Computed values

Formula & Space group & System & Theory & Remark & Substitution energy E_sub [eV] \\
\hline
Mg₄GeSiO₈ & P3m1 & Sb atom occupying a Mg lattice site (Sb_{Mg}) (site 2 of 2), 1 of 8 replaced & PET-OMat-S (machine-learned potential) & - & 5.25 \\
α-SnO & P4/nmm & Ga atom occupying a Sn lattice site (Ga_{Sn}), 1 of 16 replaced & r²SCAN+rVV10 & - & 0.41 \\
NbMo₃Se₈ & Pmm2 & S atom occupying a Se lattice site (S_{Se}) (site 3 of 4), 1 of 16 replaced & PET-OMAD-S (machine-learned potential) & doubtful: it includes the strain energy of another functional's geometry & -0.34 \\
ZrOsP & P31m & S atom occupying a P lattice site (S_{P}) (next to 6 Os and 3 Zr), 1 of 9 replaced & DFT (PBEsol) & - & 1.09 \\